r2SCAN on r2SCAN+rVV10 geometries predicts that a surface Ru atom (bonded to H, O and 9 Ru; 1.1 Å below the adsorbate-free surface's top heavy atom) beside the adsorbed product of the step RuCp2 → C10H9Ru* + H* (RuCp2 dissociates at a C-H bond of a ring) on O(2×2)/Ru(0001) surface with hcp-site O at 1/4 ML coverage (coverage 0.99 per nm²) (remark: the product may have lower forms) has a ground-state QTAIM charge of Ru of 0.27 e and a Bader charge on core-ionised Ru, counting the hole's positive charge of -0.05 e.